First-principles data

We ran r2SCAN on an In atom (bonded to 6 O; 2.29 Å from the defect) at an O vacancy (charge +2; the missing O was bonded to 1 In, 1 Ga and 2 Zn; nearest metals Zn at 1.6 Å, In at 2.3 Å, Zn at 2.3 Å, Ga at 2.7 Å and In at 3.4 Å) in amorphous InGaZnO4 (cooled at 270 K/ps) (remark: such values missed their lab check, which had only other elements; a learned potential made the glass) and found that its ¹¹⁵In C_Q is -83 MHz and its EFG asymmetry parameter η is 0.77.